formula & space group & system & theory & remark & result \\
\hline
hexagonal LaNi$_{3}$Cu$_{2}$ & P6/mmm & - & r²SCAN & without LO-TO splitting & maximum zone-center phonon frequency (no LO-TO splitting) 291 cm-1 \\
orthorhombic ScGeNO$_{2}$ & Imma & - & BEEF-vdW & - & V/N 10 Å3/atom \\
cubic In$_{4}$SbN$_{3}$ & P$\bar{4}$3m & - & DFT-LDA & - & density of states within about 0.4 eV of the Fermi energy 0.365 states/eV per atom; enthalpy of mixing ΔH$_{mix}$ from the F$\bar{4}$3m end members InSb and InN 317.6 meV atom⁻¹ \\
CoAu5 & Cmmm & - & r²SCAN & not the ground state & density 17.24 g cm⁻³; average nearest-neighbor distance 2.802 Å; a 3.871 Å; b-axis length 12.51 Å; length of lattice vector c 4.152 Å; ⟨d$_{NN}$⟩ (Co site, 12-fold coordination) 2.847 Å \\
orthorhombic AgSc$_{2}$In & Pmmm & - & r²SCAN & - & formation enthalpy -0.4 eV atom⁻¹ \\
trigonal Ta$_{4}$V$_{2}$C$_{3}$ & P3m1 & fixed Ta$_{4}$Nb$_{2}$C$_{3}$ cell & HSE12s+SOC & - & density of states within about 0.2 eV of the Fermi energy 0.082 states/eV per atom \\
tetragonal Nb$_{4}$Ir$_{4}$Ga$_{2}$BiSb & I$\bar{4}$ & - & MACE-MPA-0 (machine-learned potential) & without LO-TO splitting & maximum zone-center phonon frequency (no LO-TO splitting) 205 cm-1 \\
HgSnZn2Te4 & C2/m & - & PET-MAD-S 1.6 (machine-learned potential) & - & V/N 27 Å3/atom \\